Task: estimate the r²SCAN+rVV10 result for disilazane adsorbed on α-cristobalite SiO2(101) with 4.9 single silanols per nm² (0.61 intact molecules per nm²).
Answer: deformation energy of the surface 0.20 eV, deformation energy of the adsorbate 0.06 eV, interaction energy of the deformed adsorbate and surface -0.90 eV and nonlocal dispersion term of the adsorption energy -0.22 eV